{"compound": "LiLu2RuO6", "space_group": "No. 14", "system": "-2.4% [010] uniaxial strain", "method": "PET-OMat-S (machine-learned potential)", "E_strain [meV per atom]": 3.513, "uniaxial stress (tension positive) [GPa]": -4.136}
{"compound": "germanium carbide", "space_group": "No. 187", "system": "-3% biaxial strain in (0001), no Poisson relaxation", "method": "r²SCAN", "E_strain [meV per atom]": 37.18, "mean in-plane stress σ_∥ (positive = tensile) [GPa]": -17.22}